Simulation summary

Compound, Case, Method, Remark, net Ru gain per ALD cycle at a substrate temperature of 300 °C [atoms/nm²], net Ru gain per ALD cycle at a substrate temperature of 400 °C [atoms/nm²]
"thermal ALD of Ru on Ru(10-15) from Ru(dmpd)2, then H2O", "doses: 10 Pa for 2 s then 100 Pa for 10 s, with 5 s purges, dmpd: 2,4-dimethylpentadienyl", a mean-field microkinetic model on r2SCAN+rVV10//rev-vdW-DF2 (worse than guessing on published processes), "this model missed its lab check; every site acts as a step edge in the model; the precursor already loosens a ligand as it lands; the model has no sink for the precursor's carbon, so any that stays limits growth; self-limited growth", 5.2, 3.1